Computed values

| Formula | Space group | Method | Result | observed |
|---|---|---|---|---|
| Cs2Y2PaS6 | C2/m | r2SCAN+rVV10 | site moments (Pa) 0.91 μB | - |
| copper cobalt aluminum oxide (CuCoAlO4) | P4122, #91 | r2SCAN+U | site moments (Cu) 0.66 μB | - |
| Ni-Pd-Au compound NiPd6Au | P4/mmm, #123 | r2SCAN | site moments (Ni) 1.13 μB | - |
| cesium chromium nitride (CsCrN2) | Fd-3m, #227 | r2SCAN | site moments (Cr) 0.99 μB; site moments (N) -0.14 μB | - |
| cesium potassium tungsten fluoride (CsKWF6) | P-31c, #163 | r2SCAN+U | site moments (W) 0.96 μB; site moments (F) 0.03 μB | - |
| UPS | P4/nmm, #129 | r2SCAN | site moments (U) 2.24 μB; site moments (P) -0.03 μB; site moments (S) -0.04 μB | ordered moment 1.6 μB (ZrSiS type, for U) |
| potassium sodium vanadium oxide (KNaVO3) | C2/c, #15 | r2SCAN+U | site moments (V) 0.74 μB | - |
| C22H18CuN10O14S4 | P-1, #2 | r2SCAN+rVV10 | site moments (Cu) 0.66 μB | - |
| Y2CmN3 | P-3m1, #164 | r2SCAN | site moments (Cm) 6.47 μB | - |
| Co2Fe3W(PO4)6 | R3, #146 | r2SCAN+U | site moments (W) -0.44 μB | - |
| Tutton salt Tl2Ni(SO4)2·6H2O | - | r2SCAN+U | site moments (Ni) 1.73 μB | - |
| β-KCeF4 | - | r2SCAN+U | site moments (Ce) 0.94 μB | - |
| Y8BiSb5 | I-4 | r2SCAN+rVV10 | site moments (Bi) -0.03 μB | - |
| strontium rhodium hafnium oxide (Sr2RhHfO6) | C2/m, #12 | r2SCAN | site moments (Rh) 0.50 μB | - |
| calcium nickel vanadium oxide (Ca2NiVO6) | P21/m, #11 | r2SCAN+U | site moments (Ni) 1.20 μB; site moments (V) 0.09 μB | - |
| europium zirconium iodide (EuZrI6) | C2/c, #15 | r2SCAN+rVV10 | site moments (Eu) 6.82 μB; site moments (Zr) 0.10 μB | - |
| copper plutonium bromide (Cu2PuBr6) | P21/c, #14 | r2SCAN+rVV10 | site moments (Cu) -0.13 μB; site moments (Pu) 4.27 μB | - |
| HfNbRu2 | Fm-3m | r2SCAN | site moments (Ru) 0.17 μB | - |
| ZrTiZnIn | P4mm | r2SCAN | site moments (Zr) 0.09 μB; site moments (Ti) 0.86 μB | - |
| Mg30MnAlO32 | P4/mmm | r2SCAN+U | site moments (Mn) 3.39 μB | - |
| NaCa2PuO6 | P21/c | r2SCAN | site moments (Pu) 1.15 μB | - |
| Fe-Pd-Pt compound FePd2Pt8 | C2/m, #12 | r2SCAN | site moments (Fe) 3.56 μB; site moments (Pd) 0.23 μB | - |
| lithium zinc chromium fluoride (LiZnCrF6) | P-31c, #163 | r2SCAN+U | site moments (Cr) 2.41 μB | - |
| Ba2MgSbO6 | Fm-3m, #225 | r2SCAN | site moments (O) 0.16 μB | - |